First-principles data

Calculations on FeTe (P63/mmc) with WC yield a magnetic moment per atom of 1.12 Bohr magnetons per atom.